Simulation summary

According to MACE-MPA-0 (machine-learned potential), CsAuSe (Cmcm) (+0.75% biaxial strain in the (001) plane) (remark: without LO-TO splitting) has a highest phonon wavenumber at q = 0 (without LO–TO splitting) of 223 cm⁻¹.

At the r²SCAN level, O4 Sn1 Ti1 (Cmmm, No. 65) shows a calculated smallest valence-to-conduction band gap at the same k-point of 2.145 eV.

At the GGA-PBE level, Ga1 N4 Sc2 Y1 (I4/mmm, No. 139) shows a calculated smallest valence-to-conduction band gap at the same k-point of 0.545 eV.

At the PW91 level, Al3 Cu1 (P4/mmm, No. 123) (remark: doubtful) shows an average Fermi velocity of 10.26 10⁵ m/s.

At the PET-OMat-S (machine-learned potential) level, TlScTi2S6 (Pmm2) shows an E_form of -1.2 eV atom⁻¹.

According to LDA, P4 Si3 (I-43d, No. 220) (remark: doubtful) has a N(E) within ~0.4 eV of E_F of 0.310 states/eV per atom.

According to PW91, As1 H1 Mg2 (P4/mmm, No. 123) has a calculated band gap of 0.0 eV.

At the PET-OMat-S (machine-learned potential) level, Ag3 Pd3 Sn2 (Pmm2, No. 25) shows a compression modulus of 107 GPa.